Calculated properties

We ran HSE06 on LaYO3 [C2/m] (remark: doubtful) and found that its mean electron mass is 1.00 m_e.